We ran DFT-HSE06 on BaCaHgSb2 (space group #36) and found that its calculated bandgap energy is 0.34 eV.
We ran r2SCAN+rVV10 on ISe4SnTl3Zr (space group #4) and found that its average volume per atom is 30.5 Å^3/atom.
We ran DFT-r2SCAN on AlCuMg2S4 (space group #31) and found that its net spin moment is 0.00 μB per atom.
When CoOsRe3 (space group #38) is calculated with DFT-r2SCAN, the ΔE_f is 0.00 eV per atom.
When BaPb4Se5 (space group #87) is calculated with r2SCAN+rVV10, the net spin moment is 0.00 μB per atom.
When Cu3O4V (space group #121) is calculated with r2SCAN+U with independent particles and r2SCAN+U's gap, the difference in optical absorption threshold between polarizations is 0.06 eV, the high-frequency dielectric constant ε_∞ in the independent-particle approximation is 7.53 and the optical absorption coefficient α at 589 nm is 20.06 per μm.
We ran DFT-PBEsol on LiIn4Se5 (space group I4/m) and found that its ω_ln is 11.2 meV, its intrinsic London penetration depth is 57 nm, its clean-limit coherence length is 249 nm, its spread of SC gap Δ(k) over the FS is 20 % and its λ⟨ω²⟩ is 102 meV².
We ran Boltzmann equation in r2SCAN+rVV10 on Be7Cd2Te10Zn (space group #115) (temperature: 300) and found that its average κ_L at 300 K (BTE, r2SCAN) is 8.16 W/m-K, its smallest principal value of the lattice thermal conductivity tensor at 300 K from r²SCAN with van der Waals interactions is 2.98 W/m-K, its maximum-to-minimum directional phonon thermal conductivity ratio at 300 K from vdW-corrected r²SCAN is 3.6, its mean relative phonon linewidth at 300 K (dispersion-corrected r2SCAN) is 0.9 % and its proportion of κ_L due to wave-like phonon tunnelling at 300 K (Boltzmann equation, r2SCAN) is 2.07 %.